Calculated properties

tetragonal AlPt2Pd2 [I4/mmm, No. 139] was studied in GGA-PBEsol, where its formation energy equals -0.45 eV/atom. Within r2SCAN-L, trigonal Cu3Ag2Ru [P3m1, No. 156] (+2.4% biaxial strain in the (0001) plane) (remark: doubtful) is found to have a largest spin moment on one atom of 0.994 μB. Within GGA-PBEsol, Ti5Cr [Cmmm] is found to have a density of states within about 0.2 eV of the Fermi level of 1.297 states/eV per atom. cubic CoFeTiSi [F-43m, No. 216] was studied in GGA-PBEsol, where its lattice constant a equals 5.654 Å, its density equals 7.010 g/cm³ and its mean distance to the nearest neighbour equals 2.448 Å. CrNiPd6 [P4/mmm] was studied in r²SCAN (remark: not the ground state; doubtful: the run may have ended in a false, metastable or unconverged electronic or spin state), where its magnetic moment equals 0.63 μB/atom. Within PET-OMat-S (machine-learned potential), cubic perovskite silver tantalate is found to have a shear modulus (Hill average) of 82.50 GPa, a Young's modulus (Hill average) of 217.9 GPa, an elastic constant C11 of 399.7 GPa, an elastic constant C12 of 103.4 GPa, an elastic constant C44 of 54.55 GPa and a Poisson's ratio (Hill average) of 0.320. Within rMS-RPBEl, tetragonal Cr2ScGe2 [I4/mmm, No. 139] is found to have a density of states within about 0.2 eV of the Fermi level of 0.437 states/eV per atom and a largest spin moment on one atom of 2.958 μB. Within TASK, GeI4 [I-42m] (at 6 GPa) is found to have a calculated band gap of 1.15 eV.